Calculated properties

compound  space group  system  theory  (ρλ)_c [10⁻¹⁶ Ω m²]
Sc3C2  R-3m  -  AM05  2510
NbPdGe  P63mc  keeping the HfPdGe lattice  DFT-PBEsol  12.72